DFT results

Calculations on Nb2 S5 in No. 139 with MACE-MPA-0 (machine-learned potential) yield an average volume per atom of 35 Å³/atom.

Calculations on Bi2 Na2 S3 Se1 in No. 44 (uniaxial [010] strain of -3.6%) with HSE06@PBE yield a calculated direct band gap of 0.967 eV.